First-principles data

With r²SCAN, we obtain for Ca3O6Rh (space group R-3c) a largest altermagnetic splitting between spin-up and spin-down bands of 0.11 eV and an energy of the lowest non-altermagnetic order relative to the lowest altermagnetic order of 13.0 meV per magnetic atom.
With r²SCAN, we obtain for Co3Fe2H3V (space group P31m) a maximum local magnetic moment of 2.44 Bohr magnetons, a volume magnetization μ0M of 1.17 T and an abs((N_↑ − N_↓)/(N_↑ + N_↓)) at EF of 31 %.
With PBE0, we obtain for BaC4O4 (space group I4/mcm) a magnetic moment of 0.00 Bohr magnetons per atom.
Calculations on WCoP2 (space group P63/mmc) with GGA-PBE yield a mean atomic volume of 13.3 Å3/atom.
Calculations on IrSeI (space group F-43m) with r²SCAN+D4 yield a calculated smallest direct gap of 1.30 eV.
Calculations on Ba2CoNbO6 (space group P4/mbm) with r²SCAN+U yield a maximum local magnetic moment of 2.84 Bohr magnetons, a volume magnetization μ0M of 0.00 T and an energy gain of the FM state over the most stable alternative spin configuration of -154 meV per magnetic atom.
With r²SCAN, we obtain for Ni5PdSbTe2 (space group I4mm) a heat of formation of -0.18 eV atom⁻¹.
Calculations on Ag2As3Cs3Sn (space group P-62m) with r²SCAN+rVV10 yield a heat of formation of -0.41 eV atom⁻¹.
With r²SCAN0, we obtain for BeCl4Li2 (space group Pnma) a mean atomic volume of 18.6 Å3/atom.
With derived from G₀W₀@HSE06, we obtain for BiClF8 (space group Cmcm) a band gap increase from HSE06 to G0W0 of 2.93 eV.
With HSEsol, we obtain for BiCl6Cs2Cu (space group P4/mmm) a heat of formation of -1.41 eV atom⁻¹.
With r²SCAN, we obtain for Lu2CS (space group P63/mmc) a heat of formation of -1.54 eV atom⁻¹.
Calculations on Ag5Se3Tl (space group P4/nbm) with GGA-PBE yield a magnetic moment of 0.00 Bohr magnetons per atom.
Calculations on Cs2KSrF6 (space group Fm-3m) with r²SCAN yield a shear modulus of 13 GPa and a Young modulus of 33 GPa.
Calculations on wurtzite-stannite CdCu2GeS4 (space group Pmn2_1) with r²SCAN yield an ε∞ (r2SCAN) of 7.84.
With r²SCAN+rVV10, we obtain for KCuBr2Cl (space group I4/mcm) a mean atomic volume of 25.2 Å3/atom.
Calculations on GaH4Na (space group Cmcm) with HSE yield a calculated band gap of 5.81 eV.
With r²SCAN, we obtain for FeHf2Tc (space group Fm-3m) a heat of formation of -0.30 eV atom⁻¹.
Calculations on CCr3 (space group Pnma) with r²SCAN yield a calculated band gap of 0.00 eV.
Calculations on CaSc2ThO6 (space group Pmc21) with r²SCAN yield a magnetic moment of 0.00 Bohr magnetons per atom.
Calculations on Rb2FeVO5 (space group P212121) with r²SCAN yield a heat of formation of -2.23 eV atom⁻¹.
Calculations on CrF2O2 (space group P2_1/c) with HSE yield a calculated smallest direct gap of 4.21 eV.
With r²SCAN+rVV10, we obtain for Ag2Bi4Ca3Mn2 (space group C2) a mass density of 7.09 g/cm^3 and an E_coh of 3.20 eV atom⁻¹.
Calculations on LuIr2 (space group I4/mmm) with GGA-PBE yield a mass density of 16.61 g/cm^3, an E_compound − E_competing phases of 644 meV/atom, an E_coh of 6.45 eV atom⁻¹ and a density of states at the Fermi level of 1.46 per eV per atom.
Calculations on Bi3LiRh (space group I23) with r²SCAN+D4 yield a heat of formation of -0.15 eV atom⁻¹.
With r²SCANh, we obtain for Ba3O9Ta2Zn (space group P6_3/mmc) a heat of formation of -3.09 eV atom⁻¹.
Calculations on Be2Pd2S5Zn (space group I-4m2) with r²SCAN yield a heat of formation of -0.84 eV atom⁻¹.
With r²SCAN, we obtain for Ta2CrB6 (space group P6/mmm) a mean atomic volume of 8.8 Å3/atom.
Calculations on O13V6 (space group C2/m) with r²SCAN yield a maximum local magnetic moment of 1.02 Bohr magnetons, a volume magnetization μ0M of 0.21 T, an abs((N_↑ − N_↓)/(N_↑ + N_↓)) at EF of 100 % and an energy gain of the FM state over the most stable alternative spin configuration of 10 meV per magnetic atom.
With r²SCAN, we obtain for Cu2MgO4 (space group P-1) a heat of formation of -1.23 eV atom⁻¹.
Calculations on BrCrS (space group Pmmn) (start: HSE06) with spin-polarised G₀W₀@HSE06 yield a separation between the conduction band edge and the lowest unoccupied d level in G₀W₀ starting from HSE06 of 0.00 eV.
Calculations on EuAlSiN3 (space group P21) with HSE yield a Heyd–Scuseria–Ernzerhof (HSE06) energy gap Eg of 2.48 eV.